* Mg4GeSiO8 [P3m1], +0.8% uniaxial strain along [0001]: DFT-PBEsol conduction-band effective mass 0.41 m_e
* AlGaO3 [#148], +3% biaxial strain parallel to (0001): DFT (LDA) (remark: doubtful) direction-averaged hole mass mh (harmonic mean) 1.462 m_e
* AgGeY [#189], -3% strain applied along the [11-20] axis: DFT-r2SCAN strain averaged over the two transverse directions 0.799 %
* Bi2GeTe4, sheet: DFT-HSE06 IP 5.6 eV
* As2BGa [#160]: DFT-PBE lowest Γ-point phonon frequency excluding acoustic modes (imaginary reported as negative) 83.83 cm^-1
* BaVS3 [P63/mmc]: DFT-r2SCAN near-Fermi-level density of states (DOS, window half-width ≈ 0.2 eV) 0.575 states/eV per atom, spin polarisation in the vicinity of the Fermi level 80.01 %, largest on-site spin moment 1.101 μ_B
* N2SiZn [#187]: optB88-vdW volume per atom 12 Å^3/atom
* Ti2NbN3 [Pmmn]: DFT-PBEsol near-Fermi-level density of states (DOS, window half-width ≈ 0.4 eV) 0.428 states/eV per atom, E − E(Pmmm ordering) -3.561 meV per atom